First-principles data

| Compound | System | Theory | Wiberg bond order between gold and the ligand's amine nitrogen | WBI(Au–OH) |
|---|---|---|---|---|
| aqueous [Au(NH2OH)(OH)] | linear, singlet, ligand bound by 1 amine N, protonated at O on N; ligand, in any protonation state: hydroxylamine | ωB97M-V/SMD//B3LYP-D4 with no outer waters | 0.39 | 0.44 |